Compound & Case & Theory & Remark & Transition-state energy relative to that on the clean surface, both referenced to the gas phase [eV] \\
\hline
the reaction Mo((CH3)3CN)2(N(CH3)2)2* → Mo((CH3)3CN)(N(CH3)2)2* + (CH3)3CN* on Mo(321) precovered with 5.4 CO per nm² & 1.67 nm² cell & r2SCAN+rVV10//rev-vdW-DF2 & the same calculation in rev-vdW-DF2 missed its lab check on clean surfaces' barriers; the barrier may be far too high, as the path may not begin at the reactant's lowest pose; the layer rearranges into a higher form than its reference, and a lower one may exist; the clean surface's value is doubtful & 2.06 \\
reaction Ir(C2H4)2(Cp)* → Ir(C2H4)2* + (Cp)* on Ir(111) precovered with 5.6 CO per nm² & 1.61 nm² cell & rev-vdW-DF2 & this method missed its lab check on clean surfaces' barriers; the clean surface's value is doubtful; DFT didn't follow the whole path & 0.33 \\
reaction HI* → H* + I* on Ru(0001) precovered with 1.3 PhEt per nm² & 1.59 nm² cell, PhEt: ethylbenzene & r2SCAN+rVV10//rev-vdW-DF2 & the same calculation in rev-vdW-DF2 missed its lab check on clean surfaces' barriers; the clean surface's value is doubtful; the clean surface's cell may differ in width & 0.20 \\
reaction Rh(cod)(Cp)* + O* → Rh(cyclo[CCHCHCHCH])(cod)* + OH* on Rh(211) precovered with 7.9 O per nm² & 1.78 nm² cell, cod: 1,5-cyclooctadiene & rev-vdW-DF2 & this method missed its lab check on clean surfaces' barriers; the layer rearranges into a higher form than its reference, and a lower one may exist; the clean surface's cell may differ in width & 2.66 \\
the reaction SiH3Cl* → SiH3* + Cl* on Ni/Si-terminated NiSi(111) precovered with 8.6 CO per nm² & 1.16 nm² cell & rev-vdW-DF2 & this method missed its lab check on clean surfaces' barriers; the barrier may be too high, as the path starts above the reactants' lowest state; the surface itself rearranges; the layer rearranges into a higher form than its reference, and a lower one may exist; the clean surface was searched harder than the layer & 1.52 \\
reaction AlH3(N(CH3)3)* → AlH2(N(CH3)3)* + H* on Al-terminated θ-CuAl2(001) precovered with 21.9 Cu per nm² & 1.46 nm² cell & r2SCAN+rVV10//rev-vdW-DF2 & the same calculation in rev-vdW-DF2 missed its lab check on clean surfaces' barriers; the layer has a lower arrangement that the search missed; the surface itself rearranges; counts from the reactant's rearranged layer; the layer is metastable & -1.70 \\
the reaction Si2Cl6* → SiCl2SiCl3* + Cl* on Ni-terminated δ-Ni2Si(100) (axes b < a < c) precovered with 22.9 Ni per nm² & 1.05 nm² cell & RPBE//rev-vdW-DF2 & the saddle is mainly another motion than the bond's breaking; the clean surface's value is doubtful & -0.09 \\
IrF6* ⟶ IrF5* + F* on a 7.6 nm⁻² Cl-precovered, Si-terminated IrSi(011) surface (b < a < c) & 1.57 nm² cell & rev-vdW-DF2 & this method missed its lab check on clean surfaces' barriers; the barrier may be too high, as the path starts above the reactants' lowest state; the layer rearranges into a higher form than its reference, and a lower one may exist; the saddle is mainly another motion than the bond's breaking; the clean surface's value is doubtful & 2.15 \\